MoO<sub>3</sub>(100)/AlGaAs<sub>2</sub>(100) [zincblende (110)] heterostructure by r2SCAN+rVV10 with HSE06 band edges → VBO (film relative to the substrate) -2.96 eV, CBO (film relative to the substrate) -1.51 eV